LuInOSe2 [P4/nmm] / AM05 / electron effective mass m* 0.12 mₑ
GaAl2BN4 [I-4] / DFT (PBEsol) / electron effective mass m* 0.47 mₑ
As2CaLi2Sr [P-3m1] / DFT (r2SCAN) / electron effective mass m* 0.46 mₑ
Cs3RbAuBr3 [Amm2] / DFT (PBEsol) (remark: doubtful) / electron effective mass m* 0.63 mₑ
AgF6GeTl [P312] / DFT (r2SCAN) / electron effective mass m* 0.62 mₑ
NO2ScZn2 [Cmc21] / DFT (PBEsol) / electron effective mass m* 0.54 mₑ
Al4InP5 [Cm] / PBEsol+D3(BJ) (remark: doubtful) / electron effective mass m* 0.33 mₑ
AuKSe [Cmcm] / DFT (PBEsol) / electron effective mass m* 0.36 mₑ